| Compound | Method | Zn-H bond length to the leaving ligand in the reactant [Å] | Total Wiberg-Mayer bond index to the leaving ligand | Relaxed force constant of the bond that breaks [N/m] | net charge on the dissociating ligand in the undissociated reactant from Bader analysis [e] | non-ZPE-corrected dissociation energy to fragments in their unrelaxed geometries [kJ/mol] |
|---|---|---|---|---|---|---|
| gas-phase reaction ZnH(OiPr) → Zn(OiPr) + H | PBE0-D3(BJ) | 1.497 | 0.67 | 242 | -0.30 | 340 |